| formula | symmetry | method | result |
|---|---|---|---|
| Al2 B2 Ca1 O7 | P-6, no. 174 | r²SCAN | mass density 2.41 g/cc; energy relative to competing phases 29 meV atom⁻¹; cohesive energy (E_coh) 6.50 eV/atom |
| B1 Ca1 Rh1 | P63/mmc, no. 194 | r²SCAN | mass density 5.14 g/cc; energy relative to competing phases 83 meV atom⁻¹; cohesive energy (E_coh) 5.07 eV/atom; electronic density of states at the Fermi level N(EF) 0.40 per eV per atom |
| Al1 Cs1 I4 | I41/amd, no. 141 | r2SCAN+rVV10 | mass density 3.53 g/cc; energy relative to competing phases 71 meV atom⁻¹; cohesive energy (E_coh) 2.83 eV/atom |
| B2 Ca2 O7 Si1 | P21, no. 4 | r²SCAN | mass density 3.31 g/cc; energy relative to competing phases 34 meV atom⁻¹; cohesive energy (E_coh) 6.47 eV/atom |
| KCoP | P4/nmm | r²SCAN | mass density 2.90 g/cc; energy relative to competing phases -10 meV atom⁻¹; cohesive energy (E_coh) 3.48 eV/atom; electronic density of states at the Fermi level N(EF) 0.49 per eV per atom |
| Al8 Ce1 Fe4 | I4/mmm, no. 139 | PBE | mass density 4.99 g/cc; energy relative to competing phases -22 meV atom⁻¹; cohesive energy (E_coh) 4.37 eV/atom; electronic density of states at the Fermi level N(EF) 0.63 per eV per atom |
| Li7Al | Fm-3m | PBE | mass density 0.87 g/cc; energy relative to competing phases 22 meV atom⁻¹; cohesive energy (E_coh) 1.88 eV/atom; electronic density of states at the Fermi level N(EF) 0.47 per eV per atom |
| La1 Mg2 Si2 | P4/mmm, no. 123 | PBE | mass density 3.73 g/cc; energy relative to competing phases -20 meV atom⁻¹; cohesive energy (E_coh) 3.75 eV/atom; electronic density of states at the Fermi level N(EF) 0.32 per eV per atom |
| Gd1 Ir1 Si3 | I4mm, no. 107 | r²SCAN | mass density 8.38 g/cc; energy relative to competing phases -23 meV atom⁻¹; cohesive energy (E_coh) 5.86 eV/atom; electronic density of states at the Fermi level N(EF) 0.27 per eV per atom |
| Mo1 O6 Sr1 Zr1 | P21212, no. 18 | PBE | mass density 4.81 g/cc; energy relative to competing phases 68 meV atom⁻¹; cohesive energy (E_coh) 6.44 eV/atom |
| Ba2TcO3(OH)2 | P2/m | r²SCAN | mass density 5.63 g/cc; energy relative to competing phases 105 meV atom⁻¹; cohesive energy (E_coh) 4.99 eV/atom |
| I3 Nb1 | P63/mcm, no. 193 | r²SCAN | mass density 4.95 g/cc; energy relative to competing phases 24 meV atom⁻¹; cohesive energy (E_coh) 3.16 eV/atom |